Simulation summary

r2SCAN meta-GGA gives La₂Cu₂As₃O (space group P2₁/m) a shear modulus of elasticity of 33.1 GPa, a Young's modulus (Y) of 87.7 GPa, a ν of 0.32, a ρ of 6.84 g/cm3, a bulk modulus of elasticity of 82.4 GPa and a Ranganathan–Ostoja-Starzewski anisotropy index of 3.0.

r2SCAN meta-GGA predicts that Mg₂Sc₃CrS₈ (space group R3̄m) has a shear modulus of elasticity of 29.7 GPa, a Young's modulus (Y) of 78.9 GPa, a ν of 0.33, a ρ of 2.79 g/cm3, a bulk modulus of elasticity of 77.4 GPa and a Ranganathan–Ostoja-Starzewski anisotropy index of 0.75.

r2SCAN meta-GGA predicts that WFePt₂ (space group P4/mmm) has a shear modulus of elasticity of 130 GPa, a Young's modulus (Y) of 334 GPa, a ν of 0.28, a ρ of 17.9 g/cm3, a bulk modulus of elasticity of 252 GPa and a Ranganathan–Ostoja-Starzewski anisotropy index of 0.69.

r2SCAN meta-GGA gives K2SmMoO4(PO4) (space group Ibca) a shear modulus of elasticity of 23.4 GPa, a Young's modulus (Y) of 61.6 GPa, a ν of 0.32, a ρ of 3.76 g/cm3, a bulk modulus of elasticity of 55.1 GPa and a Ranganathan–Ostoja-Starzewski anisotropy index of 2.4.